First-principles data

Crystal & Symmetry & Theory & Result \\
\hline
YbGaH & Cmcm & DFT (r2SCAN) & heat of formation -0.63 eV per atom \\
AsHfRb3S2 & Cm & DFT (PBE) & heat of formation -1.00 eV per atom \\
GaPBr4Cl4 & I-4 & r2SCAN+rVV10 & magnetic moment 0.00 μ_B/atom \\
Li2NiSi2 & I41/amd & DFT (r2SCAN) & average volume per atom 13.0 A^3/atom \\